Calculated properties

- TiHf2VO8 (space group C222), +2% biaxial strain in the (100) plane, other dimensions held: PBEsol electronic DOS in a window of about ±0.4 eV centered on the Fermi energy 0.291 states/eV per atom, spin polarization near the Fermi level 92.19 %, maximum atom-resolved spin moment 0.831 μB, strain energy 11.95 meV per atom, average of the two in-plane principal stresses (tension taken as positive) 7.420 GPa
- Ag2Te2S (space group C2/m), +3% uniaxial strain along [010]: r2SCAN maximum first-shell bond length around sulfur 2.732 Å, average transverse strain -1.202 %
- monoclinic Ca2AgBiTe4 (space group P2/m): r2SCAN calculated density 5.968 g cm⁻³, mean nearest-neighbour distance 3.136 Å, a-axis lattice constant 7.717 Å, b 4.481 Å, lattice parameter c 7.748 Å, β (conventional cell) 109.5 degrees
- tetragonal WCo3Si5 (space group I-4m2), -0.8% biaxial strain in the (001) plane: MS-B86bl electronic DOS in a window of about ±0.2 eV centered on the Fermi energy 0.265 states/eV per atom